Task: estimate the r2SCAN meta-GGA result for the (100) Ge₃SiTiW surface (C2, monoclinic) (6.3 Å film).
Answer: work function 4.51 eV

Q: What does HSEsol give for a V(As) (q = 0) center in AsC₂InTa₄ (P6̄m2, hexagonal) (32-atom cell)?
A: The density of states within about 0.4 eV of the Fermi level is 0.317 states/eV per atom.

Task: estimate the DFT-LDA result for Br₅InK₄ (I4/m, tetragonal) (remark: doubtful: it includes the strain energy of another functional's geometry).
Answer: formation energy -1.72 eV/atom

Q: What does r2SCAN+D3(BJ) give for the (100) Al₂WZn surface (I4̄m2, tetragonal) (9.2 Å film)?
A: The density of states within about 0.2 eV of the Fermi level is 0.400 states/eV per atom.

Task: estimate the Hartree-Fock result for a neutral Rh interstitial in CdRhF6 (R-3) (32-atom cell).
Answer: net spin moment of the cell 1 μB and largest spin moment on one atom 0.991 μB

Q: What does r2SCAN meta-GGA give for a V(S) (q = 0) center (site 8 of 8) in ordered Cd₀.₈₇₅Hg₀.₁₂₅S (P3m1, trigonal) (48-atom cell, from the pure elements)?
A: The formation energy is 2.28 eV.

Q: What does vdW-DF2 give for NP₄Sc₄Ta (Immm, orthorhombic)?
A: The density of states within about 0.4 eV of the Fermi level is 0.304 states/eV per atom.

Q: What does HSE12s+SOC give for the (100) Ag₂Ca₃ surface (P4/mbm, tetragonal) (8.0 Å film) (remark: doubtful: it includes the strain energy of another functional's geometry)?
A: The surface energy is 0.64 J/m2.

Q: What does DFT (PBEsol) give for a Srᵢ (q = 0) center in Pd₄Sb₃SnSr₂ (P4̄m2, tetragonal) (30-atom cell, from the pure elements)?
A: The formation energy is 2.32 eV.

Task: estimate the MVS result for a (001) film of BaCaSn (about 10 Å thick, with Sr for the outermost Ba).
Answer: electron affinity 1.88 eV

Task: estimate the r2SCAN-L result for a N(O) center (site 1 of 3) in Mg₅O₆Zn (R32, rhombohedral) (1 in 24).
Answer: net spin moment of the cell 1 μB and largest spin moment on one atom 0.509 μB

Q: What does r2SCAN meta-GGA give for the (100) surface of TaW4 (I4/m) (7.1 Å film)?
A: The calculated band gap is 0.00 eV.